Calculations on orthorhombic manganese iron oxide (MnFeO4) (space group Cmmm, orthorhombic) with r²SCAN yield a formation energy from the elements of -1.69 eV per atom.
With PBE, we obtain for orthorhombic magnesium iron chromium oxide (MgFeCrO4) (space group Imma, orthorhombic) a formation energy from the elements of -1.98 eV per atom.
With r²SCAN+rVV10, we obtain for triclinic FeSeCl7 (space group P1, triclinic) a formation energy from the elements of -0.80 eV per atom.
With r²SCAN+rVV10, we obtain for tetragonal ThNTe (space group P4/nmm, tetragonal) a formation energy from the elements of -1.57 eV per atom.
With r²SCAN, we obtain for monoclinic U3O5F2 (space group C2/m, monoclinic) a formation energy from the elements of -3.72 eV per atom.
With r²SCAN, we obtain for orthorhombic NiSiP2 (space group Immm, orthorhombic) a formation energy from the elements of -0.20 eV per atom.
With r²SCAN+U+rVV10, we obtain for cubic manganese(II) bromide (space group Pn-3m, cubic) a formation energy from the elements of -1.03 eV per atom. In experiments on MnBr2 (hexagonal, P-3m1), the formation enthalpy is -384.9 kJ/mol (298 K).
With r²SCAN, we obtain for tetragonal lithium barium nitride (LiBaN) (space group P4_2/mmc, tetragonal) a formation energy from the elements of -0.49 eV per atom.
With r²SCAN+U, we obtain for monoclinic Li2Co2(SO4)3 (space group C2, monoclinic) a formation energy from the elements of -1.72 eV per atom.
Calculations on orthorhombic Ta3SiC (space group Cmcm, orthorhombic) with r²SCAN yield a formation energy from the elements of -0.68 eV per atom.
Calculations on tetragonal K2OsO2Cl4 (space group I4/mmm, tetragonal) with PBE yield a formation energy from the elements of -1.33 eV per atom.
With r²SCAN+rVV10, we obtain for orthorhombic zirconium tin sulfide (ZrSnS3) (space group Pnma, orthorhombic) a formation energy from the elements of -1.30 eV per atom.
Calculations on KNa2AuO2 (space group Pnnm) with PBE yield a formation energy from the elements of -1.09 eV per atom.
With r²SCAN, we obtain for BaMg4Ge3 (space group P4/mmm) a formation energy from the elements of -0.49 eV per atom.
Calculations on B2 HfIr with PBE yield a formation energy from the elements of -0.85 eV per atom. Experiment gives HfIr (phase not stated) a formation enthalpy of -1.016 eV/atom (crystal structure not reported).
Calculations on rhombohedral calcium yttrium hydride (CaY3H6) (space group R-3m, rhombohedral) with r²SCAN yield a formation energy from the elements of -0.69 eV per atom.
Calculations on orthorhombic intermetallic CaMgPt (space group Pnma, orthorhombic) with r²SCAN yield a formation energy from the elements of -0.87 eV per atom.
Calculations on tetragonal magnesium fluoride (space group I4/m, tetragonal) with r²SCAN yield a formation energy from the elements of -3.77 eV per atom. Experiment gives MgF2 (P42/mnm) a formation enthalpy of -263.8 kcal/mol, or -3.813 eV/atom (298 K).
Calculations on orthorhombic iridium tetrafluoride (space group Fdd2, orthorhombic) with r²SCAN yield a formation energy from the elements of -1.58 eV per atom.
With r²SCAN, we obtain for orthorhombic intermetallic NaBa11Nd6Zn36 (space group Imm2, orthorhombic) a formation energy from the elements of -0.28 eV per atom.
With r²SCAN, we obtain for tetragonal magnesium zinc telluride (MgZnTe2) (space group I-42d, tetragonal) a formation energy from the elements of -0.80 eV per atom.
With r²SCAN+U+rVV10, we obtain for triclinic manganese chromium fluoride (MnCrF6) (space group P-1, triclinic) a formation energy from the elements of -2.88 eV per atom.
Calculations on tetragonal lutetium tungsten nitride (LuW4N) (space group I4/mmm, tetragonal) with r²SCAN yield a formation energy from the elements of -0.56 eV per atom.
With r²SCAN, we obtain for hexagonal intermetallic RhSn (space group P6_3/mmc, hexagonal) a formation energy from the elements of -0.48 eV per atom.
Calculations on rhombohedral intermetallic LuYFe3Co (space group R-3m, rhombohedral) with r²SCAN yield a formation energy from the elements of -0.10 eV per atom.
Calculations on tetragonal gadolinium protactinium oxide (GdPaO4) (space group I4_1/amd, tetragonal) with PBE yield a formation energy from the elements of -3.67 eV per atom.
Calculations on tetragonal chromium iron cobalt germanide (CrFeCoGe) (space group I-4m2, tetragonal) with r²SCAN yield a formation energy from the elements of 0.05 eV per atom.
With r²SCAN, we obtain for tetragonal intermetallic Ti6MoIr (space group I4/mmm, tetragonal) a formation energy from the elements of -0.30 eV per atom.
Calculations on tetragonal actinium nickel oxide (Ac2NiO4) (space group I4/mmm, tetragonal) with r²SCAN+U yield a formation energy from the elements of -3.01 eV per atom.
Calculations on CrVWO6 (space group P42nm) with r²SCAN yield a formation energy from the elements of -2.47 eV per atom.
Calculations on tetragonal KH4BO4 (space group I-4, tetragonal) with r²SCAN+rVV10 yield a formation energy from the elements of -1.63 eV per atom.
Calculations on tetragonal lithium chromium vanadium oxide (Li2CrVO4) (space group P4_122, tetragonal) with r²SCAN yield a formation energy from the elements of -2.48 eV per atom.